{"compound": "MgS2 (magnesium sulfide)", "space_group": "Pa-3, no. 205", "system": "(100)-oriented surface", "method": "r²SCAN", "γ_surf [J/m2]": 0.5}